formula; space group; theory; formation enthalpy [eV per atom]
tetragonal Sc3NiAu2; P4/mmm, no. 123; DFT-r2SCAN; -0.73
monoclinic Zn2BN2Cl; C2/c, no. 15; DFT-HSE06; -0.66
LaSc3; P-6m2; r2SCAN+SOC; 0.07
Tl2HgSiSe4; I-42m; DFT-PBEsol; -0.24